Relaxed structures from a DFT study of the reaction SiH3N(CH3)2* → SiH2N(CH3)2* + H* on Ni-terminated δ-Ni2Si(100) (axes b < a < c) precovered with 2.9 CH2CHCH2 per nm²

They can include metastable forms and reference structures, such as a clean host or a free molecule. Learned potentials proposed many of the starting structures, and made any amorphous part.

A slab (C9H15Ni48Si24), relaxed in rev-vdW-DF2 with the first 32 atoms held:
96
Lattice="10.2355 0 0 -0.551 10.2207 0 0 0 25" pbc="T T F"
Ni 0.311 1.679 6
Ni 7.85 4.234 6
Ni 5.154 6.789 6
Ni 2.457 9.344 6
Ni 4.737 0.949 6.646
Ni 2.041 3.504 6.646
Ni 9.58 6.059 6.646
Ni 6.883 8.614 6.646
Si 9.008 0.055 6.872
Si 6.311 2.61 6.872
Si 3.615 5.165 6.872
Si 0.918 7.72 6.872
Si 2.542 1.332 7.232
Si -0.155 3.887 7.232
Si 7.384 6.443 7.232
Si 4.687 8.998 7.232
Ni 8.507 2.226 7.459
Ni 5.81 4.782 7.459
Ni 3.114 7.337 7.459
Ni 0.417 9.892 7.459
Ni 6.777 0.401 8.104
Ni 4.081 2.956 8.104
Ni 1.384 5.511 8.104
Ni 8.923 8.067 8.104
Ni 0.762 2.154 8.508
Ni 8.3 4.709 8.508
Ni 5.604 7.264 8.508
Ni 2.907 9.819 8.508
Ni 9.268 0.329 9.154
Ni 6.571 2.884 9.154
Ni 3.874 5.439 9.154
Ni 1.178 7.994 9.154
Si 4.984 1.228 9.346
Si 2.297 3.764 9.309
Si 9.841 6.319 9.295
Si 7.136 8.891 9.322
Si 8.754 2.477 9.743
Si 6.039 5.023 9.787
Si 3.364 7.607 9.772
Si 0.643 10.128 9.792
Ni 0.088 4.131 9.909
Ni 7.615 6.686 9.874
Ni 4.944 9.278 9.933
Ni 2.77 1.578 9.951
Ni 1.841 5.944 10.5
Ni 7.21 0.926 10.625
Ni 4.477 3.422 10.578
Ni 9.32 8.446 10.56
Ni 5.212 6.875 11.042
Ni 0.308 1.7 11.067
Ni 7.906 4.203 11.055
Ni 2.505 9.413 11.064
Ni 2.046 3.456 11.542
Ni 9.554 6.016 11.516
Ni 4.695 0.981 11.594
Ni 6.886 8.628 11.56
Si 8.953 0.028 12
Si 0.898 7.618 12.03
Si 6.257 2.599 12.073
Si 3.569 5.139 12.145
Si -0.137 3.85 12.229
Ni 5.828 4.821 12.209
Si 7.399 6.463 12.176
Ni 3.123 7.341 12.236
Ni 0.35 9.789 12.192
Si 2.478 1.284 12.349
Si 4.69 9.049 12.272
Ni 8.506 2.215 12.535
Ni 1.368 5.481 12.817
Ni 6.765 0.409 13.009
Ni 4.104 3.068 12.985
Ni 8.934 8.005 13.054
C 2.408 1.315 14.331
C 8.74 2.152 14.542
H 3.083 0.519 14.683
H 1.385 1.135 14.686
C 2.896 2.681 14.662
H 2.138 3.469 14.699
C 8.059 7.089 14.724
H 9.558 1.467 14.784
C 7.394 1.688 14.755
H 6.658 2.49 14.831
H 7.805 6.028 14.804
C -0.408 8.817 14.807
H 8.931 3.179 14.871
C 9.414 7.469 14.918
H 0.654 9.044 14.911
C 6.94 0.368 15.006
C 4.201 2.972 15.042
H -0.059 6.685 14.973
H 7.245 7.774 14.97
H 9.143 9.621 15.078
H 4.86 2.148 15.317
H 7.112 9.822 15.293
H 4.454 3.957 15.439
H 5.951 0.246 15.455
